{"formula": "1T-HfS2", "sg": "P-3m1", "case": "sheet, 3 layers", "xc": "MACE-MPA-0+D3(BJ) (machine-learned potential)", "energy of cleavage [J/m2]": 0.4}